An O atom (bonded to 3 In and 1 Zn; 2.79 Å from the defect) at an O vacancy (charge 0; the missing O was bonded to 4 In; nearest metals In at 2.0 Å, In at 2.1 Å, In at 2.5 Å, In at 2.5 Å and Ga at 3.5 Å) in amorphous InGaZnO4 of low density (5.53 g/cm³) was studied in DFT (r2SCAN) (remark: such values missed their lab check; a learned potential made the glass), where its quadrupole coupling C_Q of ¹⁷O equals -1.68 MHz and its field-gradient asymmetry η equals 0.60.

Within PBEsol ΔSCF on r²SCAN+rVV10 geometries, a surface O atom (bonded to Si, and to Ta of the adsorbate; 0.3 Å below the adsorbate-free surface's top heavy atom) beside the adsorbed product of the step O-TaCl4* + H2O → O-TaCl3(OH)* + HCl (earlier: TaCl5 binds at O-H and loses Cl as HCl) on α-cristobalite SiO2(101) slab with single (Q3) silanols at a coverage of 4.9 nm⁻² (adsorbed at an areal density of 0.61/nm²) (remark: its lab check passed, but had no case like this; the product may have lower forms) is found to have a core-level O 1s binding energy (from the vacuum level of the adsorbate-free surface, calibrated to one measured line) of 537.71 eV and a core-level O 1s binding-energy shift (relative to the substrate's own line) of -0.23 eV.